Compound	Space group	System	Method	Result
Na3GdI3Br3	R3	-	r2SCAN+rVV10	computed bandgap energy 2.65 eV
TiRuGe	Ima2	-	DFT (PBEsol)	density 8.41 g/cc; energy above the lowest-energy combination of other phases 4 meV per atom; N(EF) 0.33 per eV per atom
MgNi4Zn8	I4/mmm	(111) surface, no spin	r2SCAN meta-GGA	surface energy 1.48 J m-2
Ce₃B₂N₄	Immm	(001) surface	r2SCAN meta-GGA	surface energy 1.49 J m-2